With a learned potential, which relaxed it where DFT didn't, we obtain for MnPb8O (R-3m) a MLIP equilibrium volume V<sub>0</sub> of 26.58 Å^3/atom, a MLIP formation energy of the MLIP-relaxed structure of -0.359 eV atom⁻¹ and an energy above the convex hull after relaxation with a machine-learned potential alone of 49 meV/atom. Calculations on GdPt2Cd4 (I4/mmm) with the learned potential PET-OMATPES, at its own relaxed structure and not DFT's yield a MLIP equilibrium volume V<sub>0</sub> of 19.96 Å^3/atom, a MLIP formation energy of the MLIP-relaxed structure of -0.351 eV atom⁻¹ and an energy above the convex hull after relaxation with a machine-learned potential alone of 214 meV/atom. With a learned potential, which relaxed it where DFT didn't, we obtain for monoclinic Ni<sub>3</sub>SnP<sub>6</sub> (C2/c) a MLIP equilibrium volume V<sub>0</sub> of 16.32 Å^3/atom, a MLIP formation energy of the MLIP-relaxed structure of -0.255 eV atom⁻¹ and an energy above the convex hull after relaxation with a machine-learned potential alone of 133 meV/atom. Calculations on hexagonal Ba<sub>3</sub>CrTe<sub>5</sub> (P6<sub>3</sub>/mcm) with a learned potential, which relaxed it where DFT didn't yield a MLIP equilibrium volume V<sub>0</sub> of 32.48 Å^3/atom, a MLIP formation energy of the MLIP-relaxed structure of -1.442 eV atom⁻¹ and an energy above the convex hull after relaxation with a machine-learned potential alone of 53 meV/atom. Calculations on trigonal CoOsAsO<sub>6</sub> (P312) with a learned potential, which relaxed it where DFT didn't yield a MLIP equilibrium volume V<sub>0</sub> of 10.33 Å^3/atom, a MLIP formation energy of the MLIP-relaxed structure of -1.225 eV atom⁻¹ and an energy above the convex hull after relaxation with a machine-learned potential alone of 78 meV/atom. Calculations on Mg2NiMn3O8 (C2/m) with a learned potential, which relaxed it where DFT didn't yield a MLIP equilibrium volume V<sub>0</sub> of 10.41 Å^3/atom, a MLIP formation energy of the MLIP-relaxed structure of -2.184 eV atom⁻¹ and an energy above the convex hull after relaxation with a machine-learned potential alone of 44 meV/atom. With a learned potential, which relaxed it where DFT didn't, we obtain for CsCaFeTe3 (Cmcm) a MLIP equilibrium volume V<sub>0</sub> of 36.36 Å^3/atom, a MLIP formation energy of the MLIP-relaxed structure of -0.981 eV atom⁻¹ and an energy above the convex hull after relaxation with a machine-learned potential alone of 44 meV/atom. With a learned potential, which relaxed it where DFT didn't, we obtain for Fe2AsO5 (I41/amd) a MLIP equilibrium volume V<sub>0</sub> of 12.03 Å^3/atom, a MLIP formation energy of the MLIP-relaxed structure of -1.579 eV atom⁻¹ and an energy above the convex hull after relaxation with a machine-learned potential alone of 58 meV/atom. With a learned potential, which relaxed it where DFT didn't, we obtain for monoclinic barium digermanide (BaGe<sub>2</sub>) (C2) a MLIP equilibrium volume V<sub>0</sub> of 29.88 Å^3/atom, a MLIP formation energy of the MLIP-relaxed structure of -0.472 eV atom⁻¹ and an energy above the convex hull after relaxation with a machine-learned potential alone of 111 meV/atom. With a learned potential, which relaxed it where DFT didn't, we obtain for cubic Rb<sub>2</sub>Pb<sub>2</sub>S<sub>3</sub> (I2<sub>1</sub>3) a MLIP equilibrium volume V<sub>0</sub> of 34.86 Å^3/atom, a MLIP formation energy of the MLIP-relaxed structure of -0.820 eV atom⁻¹ and an energy above the convex hull after relaxation with a machine-learned potential alone of 40 meV/atom. With a learned potential, which relaxed it where DFT didn't, we obtain for TlAlTe2 (I4/mcm) a MLIP equilibrium volume V<sub>0</sub> of 29.83 Å^3/atom, a MLIP formation energy of the MLIP-relaxed structure of -0.544 eV atom⁻¹ and an energy above the convex hull after relaxation with a machine-learned potential alone of -89 meV/atom. Calculations on triclinic Sn<sub>2</sub>TaO<sub>2</sub>F<sub>5</sub> (P-1) with the learned potential PET-MAD, at its own relaxed structure and not DFT's yield a MLIP equilibrium volume V<sub>0</sub> of 19.55 Å^3/atom, a MLIP formation energy of the MLIP-relaxed structure of -2.695 eV atom⁻¹ and an energy above the convex hull after relaxation with a machine-learned potential alone of 48 meV/atom.